First-principles data

tetragonal Mg6IrZn in I4/mmm, #139, Pt substituting for Ir (PtIr), 20% Pt substitution / r2SCAN / a-axis lattice constant 4.548 Å / lattice constant c 14.55 Å / average of the 8 shortest interatomic distances from the doping site 2.742 Å / volumetric strain based on volume per atom 0.638 %